{"formula": "Ca2Zn2SO3", "sg": "Pmm2", "xc": "PBEsol", "remark": "doubtful: the cell and its end members may not have kept one structure", "enthalpy of mixing ΔH_mix from the Pmmn end members CaZnO₂ and CaZnS₂ [meV/atom]": 161.3}